Computed values

Formula	Space group	Case	Functional	Remark	Result
bixbyite In₂O₃	#206	pair made of substitutional N on the O site and an O vacancy defect (N_O–Vac_O), charge state +1	r²SCAN	such values missed their lab check	initial-state O 1s binding-energy shift from the perfect crystal (one atom 3.9 Å from the defect's centre) 0.91 eV; initial-state O 1s binding-energy shift from the perfect crystal (one atom 4.2 Å from the defect's centre) 0.16 eV; initial-state O 1s binding-energy shift from the perfect crystal (one atom 4.3 Å from the defect's centre) 0.55 eV; initial-state O 1s binding-energy shift from the perfect crystal (one atom 4.4 Å from the defect's centre) 0.52 eV; initial-state O 1s binding-energy shift from the perfect crystal (one atom 5.0 Å from the defect's centre) 0.55 eV
copper interstitial in amorphous Ta₄N	-	initially placed in the largest voids and relaxed, averaged over sites	RPBE on r2SCAN geometries	the same calculation in r2SCAN missed its lab check; a learned potential made the glass; single hops understate the barrier to diffusion	barrier of the easiest single hop 1.96 eV; solution energy at the easiest hop's saddle (against bulk Cu) 1.79 eV
CsCl-type IrAl	-	geometry optimized at the r²SCAN level	HSE06 + Boltzmann transport with a constant mean free path	the same calculation in r2SCAN missed its lab check; the mean Hall coefficient's sign depends on the scattering that is assumed	ordinary weak-field Hall coefficient at 295 K (negative if electron-like) -4.96 ×10⁻¹⁰ m³/C
gaseous MnH(CO)⁻	-	quartet, anion of: carbonylhydridomanganese	ωB97X-D3(BJ)	-	zero-point energy 0.305 eV; lowest harmonic wavenumber 209 cm-1; highest harmonic wavenumber 1897 cm-1
gaseous MoCl3(PMe3)2	-	name: trichlorobis(trimethylphosphine)molybdenum	r2SCAN-D4//ωB97X-D3(BJ)	not checked against measurements	vertical ionization energy 6.54 eV; adiabatic ionization energy 5.83 eV; vertical electron affinity 1.16 eV; adiabatic electron affinity 1.68 eV; anion vertical detachment energy 1.98 eV
Al1 Ni1	#221	-	PBEsol on rescaled r2SCAN geometries	not checked against measurements	bulk ballistic conductance per area at 300 K (along [1-21]) 1.05 ×10¹⁵ S/m²
gaseous HfCpH3	-	name: (cyclopentadienyl)trihydridohafnium	binary-encounter-Bethe (BEB) theory on Hartree-Fock orbitals with an ωB97M-V threshold	not checked against measurements; Hartree-Fock's electronic state may differ from DFT's	total electron-impact ionization cross section at 70 eV 15.9 Å²; total electron-impact ionization cross section at 100 eV 15.3 Å²; total electron-impact ionization cross section at 200 eV 12.0 Å²; total electron-impact ionization cross section at 500 eV 6.96 Å²; total electron-impact ionization cross section at 1000 eV 4.21 Å²
cubic ZnSe	-	substitutional As on the Se site (As_Se)	HSE	a further charge may be stable; not checked against measurements	highest stable charge 0.00 e; lowest stable charge -1 e
Al₀.₇₅Sc₀.₂₅N (wurtzite), Zn content 8.33% and Zr content 8.33% of cation sites	-	zero external stress, random alloy modelled by one Al₂₈Sc₁₂Zr₄Zn₄N₄₈ SQS	r2SCAN+rVV10	-	density 3.822 g/cm³; effective polar phonon frequency (perpendicular to c) 588 cm-1; effective polar phonon frequency (along c) 463 cm-1
GaN (wurtzite), Ca content 12.5% and Ti content 12.5% of cation sites	-	zero stress, single Ga₃₆Ca₆Ti₆N₄₈ SQS, homogeneous polarization switching via the nonpolar h-BN-like phase	LDA	the same calculation in r2SCAN+rVV10 missed its lab check; real films switch at far lower fields	intrinsic coercive field from the path's steepest slope (forward) 27.3 MV/cm; intrinsic coercive field from the path's steepest slope (backward) 27.2 MV/cm
clean W(110)	-	ordered monolayer of the phosphonic acid C10H6F17O3P (R-PO(OH)2 → RPO3H* + ½ H2, R = 1H,1H,2H,2H-perfluorodecyl), molecular coverage 3.54 nm⁻², 1 per periodic cell	rev-vdW-DF2	-	number of gauche bonds in the tails 0 per cell; mean number of bonds to the surface 2 per molecule; mean bond length from the molecule's O to the surface's W 2.12 Å
gas-phase formation of SiHCl₂NHNH₂ and H₂ from SiH₂Cl₂ and N₂H₄ by protonolysis	-	-	CCSD(T)//ωB97X-D3(BJ)	the same calculation in ωB97M-V missed its lab check on activation energies	activation enthalpy at 298 K (from separated reactants, singlet path) 135.0 kJ/mol